Calculated properties

crystal & space group & case & method & calculated minimum direct energy gap [eV] \\
\hline
MgZn5S3Te3 & P3m1 & +1.5% uniaxial strain along [11-20], other dimensions held & HSE06@PBE & 1.257 \\
ReSTe & F-43m & biaxially strained by +3% in the (111) plane, cell otherwise fixed & HSE06 & 0.882 \\